Computed values

r2SCAN gives Fe$_{0.68}$B$_{0.16}$Ni$_{0.1}$Mo$_{0.04}$Si$_{0.02}$ metallic glass (remark: a learned potential made the glass; this method failed its lab check) a lattice thermal conductivity κ$_{L}$ at room temperature of 0.89 W/m-K. r2SCAN+rVV10 gives a-Se$_{0.71}$As$_{0.16}$Sn$_{0.13}$ (remark: a learned potential made the glass) a high-frequency dielectric constant of 8.41 and a static dielectric constant (electronic + ionic) of 12.7. r2SCAN with HSE06's shift gives a-Se$_{0.64}$Te$_{0.24}$Ge$_{0.12}$ (remark: a learned potential made the glass; this method failed a lab check: Tauc gap, between like materials) a computed E$_{g}$ (Tauc) of 1.105 eV. HSE06 predicts that Ta on Ga's site in amorphous Ga2O3 (mean over sites) (remark: this method missed its lab check; a learned potential made the glass) has a vertical charge transition level above the VBM, charge +1 to +2 of 2.70 eV, a vertical trap depth below the conduction band edge for q = +1 → +2 of 1.05 eV, a vertical charge transition level above the VBM, charge 0 to +1 of 1.79 eV and a vertical trap depth below the conduction band edge for q = 0 → +1 of 1.93 eV. r2SCAN+rVV10 predicts that amorphous Hf78Y22 oxynitride with 47% N (remark: a learned potential made the glass; this method failed its lab check; its conductivities tend to be low) has a thermal conductivity (Allen-Feldman, 100 K) of 0.411 W/m-K, a thermal conductivity (Allen-Feldman, 150 K) of 0.549 W/m-K, a thermal conductivity (Allen-Feldman, 200 K) of 0.653 W/m-K, a thermal conductivity (Allen-Feldman, 250 K) of 0.729 W/m-K, a thermal conductivity (Allen-Feldman, 400 K) of 0.851 W/m-K and a thermal conductivity (Allen-Feldman, 500 K) of 0.888 W/m-K. r2SCAN+rVV10 predicts that a-As$_{0.5}$S$_{0.32}$P$_{0.09}$Sb$_{0.09}$ (remark: a learned potential made the glass; its conductivities tend to be high) has a Cahill–Pohl κ$_{min}$ at room temperature of 0.35 W/m-K, a Cahill–Pohl κ$_{min}$ in the high-temperature limit of 0.36 W/m-K, a longitudinal speed of sound of 2.72 km s⁻¹ and a transverse sound velocity v$_{t}$ of 1.48 km s⁻¹. r2SCAN+rVV10 gives a-Ta$_{0.31}$Hf$_{0.28}$Ti$_{0.21}$Ge$_{0.2}$O$_{x}$ (remark: a learned potential made the glass) a high-frequency dielectric constant of 4.09 and a static dielectric constant (electronic + ionic) of 15.6. r2SCAN+rVV10 gives amorphous zinc tin indium oxide (Sn/(Zn+Sn+In) = 0.33, In/(Zn+Sn+In) = 0.29) (remark: a learned potential made the glass) a harmonic specific heat at 500 K of 0.463 kJ/(kg K) and a harmonic specific heat at 600 K of 0.476 kJ/(kg K). r2SCAN with HSE06's shift predicts that a-Si$_{0.74}$Al$_{0.18}$Y$_{0.08}$O$_{x}$ (remark: a learned potential made the glass) has a computed E$_{g}$ (Tauc) of 6.610 eV and a RI at 633 nm of 1.532. r2SCAN+rVV10 gives amorphous Zr60Y40 oxide (remark: a learned potential made the glass) a harmonic specific heat at 100 K of 0.183 kJ/(kg K), a harmonic specific heat at 150 K of 0.284 kJ/(kg K), a harmonic specific heat at 200 K of 0.361 kJ/(kg K), a harmonic specific heat at 250 K of 0.417 kJ/(kg K), a harmonic specific heat at room temperature of 0.456 kJ/(kg K) and a harmonic specific heat at 400 K of 0.504 kJ/(kg K). a learned potential gives amorphous Si75Ta16La9 oxide a density (d) of 3.341 g cm⁻³, an atomic density of 64.221 atoms/nm³ and an average cation coordination of 4.386. r2SCAN+rVV10 predicts that a-Hf$_{0.66}$Nb$_{0.34}$O$_{x}$ (remark: a learned potential made the glass; this method failed its lab check; its conductivities tend to be low) has a thermal conductivity (Allen-Feldman, 100 K) of 0.390 W/m-K, a thermal conductivity (Allen-Feldman, 150 K) of 0.538 W/m-K, a thermal conductivity (Allen-Feldman, 200 K) of 0.651 W/m-K, a thermal conductivity (Allen-Feldman, 250 K) of 0.735 W/m-K, a thermal conductivity (Allen-Feldman, 400 K) of 0.876 W/m-K and a thermal conductivity (Allen-Feldman, 500 K) of 0.922 W/m-K. HSE06 gives cobalt on the yttrium site in amorphous yttrium-oxygen (40 at.% Y and 60 at.% O) (remark: this method failed its lab check; a learned potential made the glass) a standard deviation of the thermodynamic transition level ε(+1/0) with respect to the VBM, over sites of 0.23 eV, a standard deviation of the thermodynamic transition level ε(0/-1) with respect to the VBM, over sites of 0.26 eV and a standard deviation of the thermodynamic transition level ε(-1/-2) with respect to the VBM, over sites of 0.32 eV. r2SCAN gives Ca$_{0.59}$Zr$_{0.2}$Ti$_{0.16}$P$_{0.05}$ metallic glass (remark: a learned potential made the glass; the alloy has partly unmixed) a harmonic specific heat at 500 K of 0.481 kJ/(kg K) and a harmonic specific heat at 600 K of 0.483 kJ/(kg K). r2SCAN predicts that copper-yttrium metallic glass (75 at.% Cu and 25 at.% Y) (remark: a learned potential made the glass) has a volumetric mass density of 7.16 g cm⁻³. r2SCAN+rVV10 predicts that amorphous La58Al42 oxide (remark: a learned potential made the glass; this method failed its lab check; its conductivities tend to be low) has a thermal conductivity at room temperature from Allen-Feldman theory of 0.738 W/m-K and a thermal diffusivity D at room temperature of 0.348 mm²/s.